ordered GeSe0.25S0.75 (space group P-1, #2), substitutional P on the Ge site (PGe), ordered alloy, Wyckoff position 2i with 2 S and 1 Se neighbors at an average distance of 2.47 Å
functional: r²SCAN+rVV10 with HSE06 band edges
remark: this method missed its lab check
(−/+) CTL above the VBM: 1.00 eV
(−/+) CTL below the CBM: 0.62 eV

wurtzite AlN (space group P63mc), S on N's site next to Zr on Al's site, in its lowest form at each charge
functional: DD-r²SCAN
remark: not checked against measurements
(0/+) CTL above the VBM: 4.93 eV
pressure dependence of the (+1/0) level above E_V, d(E_T − E_V)/dP: 5 meV/GPa
rate of change with pressure of E_C − E_T for the (+1/0) level: 39 meV/GPa

InAl3As4 (space group P-43m), Au on In's site, an ordered alloy
functional: HSE06 hybrid DFT
remark: spin-orbit coupling matters here, and is left out; less sure for a partly filled d or f shell; a lower state may be missing
(0/+) CTL above the VBM: 0.26 eV
donor ionization energy (0/+): 1.89 eV
acceptor ionization energy (−/0): 0.63 eV
(−/0) CTL below the CBM: 1.52 eV

c-diindium trioxide, N interstitial (N_i), net spin moment: 1 μB for charge +2, 2 μB for charge +1
functional: HSE06 hybrid DFT
(+/2+) CTL above the VBM: 2.11 eV
(+/2+) CTL below the CBM: 0.50 eV

ferroelectric lithium metatantalate (space group R3c, #161), substitutional Sc on the Ta site (ScTa)
functional: HSE06 hybrid DFT
remark: less sure for a partly filled d or f shell; a charge may not be stable; the host's gap is unsure
(3+/4+) CTL above the VBM: 0.11 eV
(3+/4+) CTL below the CBM: 5.31 eV

hafnium(IV) oxide (HfO2) (space group Pca21, #29), O self-interstitial (O_i), spin-polarized, total moment 0 μB at charge state +2 and 1 μB at charge state +1, not the lowest-energy structure but a metastable one at charge state +1
functional: r2SCAN meta-GGA
remark: one charge is never the lowest (negative U); this method missed its lab check
(+/2+) CTL above the VBM: 1.05 eV
(+/2+) CTL below the CBM: 3.89 eV

α-gallium mononitride, N vacancy defect paired with substitutional S on the N site (VN–SN), ground-state configuration in each charge state
functional: HSE06 hybrid DFT
remark: its two charges lie on unlike sites or axes; not checked against measurements
(0/+) CTL above the VBM: 2.57 eV
pressure dependence of the (+1/0) level above E_V, d(E_T − E_V)/dP: 0 meV/GPa
rate of change with pressure of E_C − E_T for the (+1/0) level: 38 meV/GPa

4H-carborundum, C vacancy defect paired with substitutional S on the C site (VC–SC), first defect on the hexagonal (h) and second on the cubic (k) C site, net magnetic moment 0 μB when the charge is +2 and 1 μB when it is +1
functional: HSE06 hybrid DFT
(+/2+) CTL above the VBM: 1.51 eV
(+/2+) CTL below the CBM: 1.63 eV

C on S's site beside C on S's site across the layer in free-standing monolayer 2H-MoS2
functional: HSE06 hybrid DFT
remark: such values missed their lab check
(0/+) CTL above the VBM: -0.06 eV
donor ionization energy (0/+): 2.28 eV
ε(+1/0) − E_vac: -6.43 eV
acceptor ionization energy (−/0): 1.06 eV
(−/0) CTL below the CBM: 1.16 eV
ε(0/-1) − E_vac: -5.32 eV

hafnium(IV) silicate (HfSiO4) (space group I41/amd, #141), substitutional Sb on the Hf site (SbHf), net spin moment: 1 μB for charge -2, 0 μB for charge -3
functional: HSE06 hybrid DFT
remark: one charge is never the lowest (negative U)
(3−/2−) CTL above the VBM: 6.45 eV
(3−/2−) CTL below the CBM: 0.79 eV

alpha-quartz SiO2 (space group P3221), vacancy of Si next to interstitial H, net spin 1 μB at charge 0 and 0 μB at charge -1, in a metastable form at charge -1
functional: DD-r²SCAN
acceptor ionization energy (−/0): 5.80 eV
(−/0) CTL below the CBM: 4.78 eV

anatase TiO2 (space group I41/amd), N on O's site, net spin 1 μB at charge +6 and 0 μB at charge +5, in a metastable form at charge +5
functional: HSE06 hybrid DFT
remark: it has rearranged away from the named sites; one charge is never the lowest (negative U); an unsure charge correction
(5+/6+) CTL above the VBM: 1.74 eV
(5+/6+) CTL below the CBM: 1.93 eV

Al adatom (on S face) on free-standing Janus 2H-WSSe monolayer
functional: r²SCAN+rVV10 with spin–orbit coupling
remark: depends on the cell's size; such values missed their lab check
acceptor ionization energy (−/0): 2.02 eV
(−/0) CTL below the CBM: -0.44 eV
ε(0/-1) − E_vac: -3.40 eV

HfZrO4 (space group P21), Ag on Hf's site, an ordered alloy
functional: HSE06 hybrid DFT
remark: less sure for a partly filled d or f shell; the host's gap may be too narrow
(0/+) CTL above the VBM: 0.60 eV
donor ionization energy (0/+): 5.13 eV
acceptor ionization energy (−/0): 1.10 eV
(−/0) CTL below the CBM: 4.63 eV
(2−/−) CTL above the VBM: 1.77 eV
(2−/−) CTL below the CBM: 3.97 eV

ordered Mg0.5Zn0.5Se (space group P-4m2, #115), substitutional P on the Zn site (PZn), alloy with an ordered atomic arrangement
functional: DD-RSH-CAM
remark: a charge may not be stable
(2+/3+) CTL above the VBM: 0.88 eV
(2+/3+) CTL below the CBM: 2.87 eV
(+/2+) CTL above the VBM: 1.05 eV
(+/2+) CTL below the CBM: 2.71 eV

orthorhombic diantimony triselenide, substitutional Te on the Se site (TeSe), at the 4c position, 3 × Sb at ⟨d⟩ = 2.87 Å
functional: HSE06 hybrid DFT
remark: a charge may not be stable
(0/2+) CTL above the VBM: 0.30 eV
(0/2+) CTL below the CBM: 1.14 eV